Calculated properties

α-alumina, Pt dopant on an Al site, overall spin moment 1 μB when the defect charge is -4, 0 μB when it is -5; DD-r²SCAN + one-dimensional multiphonon theory with HSE06 coupling (remark: it has rearranged away from the named sites; one charge is never the lowest (negative U); the same atoms are lower as another defect; an unsure charge correction; one vibration describes it poorly; the repulsion is overstated; such values missed their lab check badly, and real capture can be far faster); direct multiphonon capture cross-section at 300 K (electron capture at charge -4): 2.7e-20 cm²